Computed values

[transition-state theory on rev-vdW-DF2//r²SCAN+rVV10 (no better than guessing on published processes)] pristine Mo(110) compared to a-Ta₂O₅ with a surface OH density of 4.7 per nm², initial uptake of Mo(C6H6)2 with no inhibitor, precursor at 10 Pa (remark: this method missed its lab check on sticking probabilities; first steps on ideal surfaces, not a film's selectivity; one patch of a glass that a learned potential made; the limits are for a further step that takes 1 s or no time; the slab has a lower form; this approach missed its lab check on selectivity; uptake on Mo(110) may be too high; uptake on Ta2O5 may be too low): lower bound on the orders of magnitude by which uptake is faster on Mo(110) than on Ta₂O₅ at 250 °C = 7.4, lower bound on the orders of magnitude by which uptake is faster on Mo(110) than on Ta₂O₅ at 350 °C = 7.0, upper end of the range of log10(rate on Mo(110) / rate on Ta₂O₅) for uptake at 250 °C = 9.5, upper end of the range of log10(rate on Mo(110) / rate on Ta₂O₅) for uptake at 350 °C = 10.9